{"compound": "CsPbIBr2", "space_group": "Cmc21", "method": "DFT (LDA)", "E_mix (ref. CsPbI3 and CsPbBr3, both Cmcm) [meV/atom]": 4.894}